Computed values

| crystal | symmetry | functional | remark | energy relative to the composition-weighted average of CoAgSi2 and CoAgGe2 in their Pmc21 forms [meV per atom] |
|---|---|---|---|---|
| Co2Ag2SiGe3 | Pm | PBE | doubtful: it includes the strain energy of another functional's geometry | -5.276 |